* monoclinic LiAs (space group P2$_{1}$/c): AFQMC on cohesion (with the RPA's size correction) AFQMC cohesive energy 2.854 eV per atom, fraction of the cohesive energy due to electron correlation 53 %